Calculated properties

Task: estimate the r²SCAN result for the (100) surface plane of η-carbide-type W3Fe3N (outermost layer half a plane of Fe2N2, subsurface 2 Fe).
Answer: work function Φ 4.32 eV

Task: estimate the r²SCAN result for the (111) surface of Bi2Ru2O7 in Fd-3m (ending in 3 O over O).
Answer: work function Φ 5.68 eV

Task: estimate the r²SCAN result for the (0001) surface plane of hexagonal zirconium iron gallium germanide (Zr3Fe3GaGe2) in P-62m (outermost layer Fe3Ge2, subsurface Zr3Ga).
Answer: work function Φ 4.42 eV

Q: What does r²SCAN give for the (010) surface plane of orthorhombic titanium gallium carbide (Ti4GaC2) in Cmcm (outermost layer half a plane of Ti, subsurface Ti)?
A: The work function Φ is 3.14 eV.

Q: What does r²SCAN give for the (110) surface plane of cubic intermetallic CeIn3 in Pm-3m (outermost layer 2 In, subsurface CeIn)?
A: The work function Φ is 3.98 eV.

Task: estimate the r²SCAN result for the (10-1) surface plane of monoclinic Cu3Co(PO4)4 in Pm (outermost layer O, subsurface 2 O).
Answer: work function Φ 7.89 eV

Q: What does r²SCAN give for the (011) surface plane of orthorhombic intermetallic Zr6Zn5Ga in Immm (outermost layer Zn, subsurface Zr, Zn, Zr and Ga)?
A: The work function Φ is 3.79 eV.

Q: What does r²SCAN give for the (110) surface plane of omeiite (OsAs2) (outermost layer As, subsurface As and 2 Os)?
A: The work function Φ is 4.62 eV.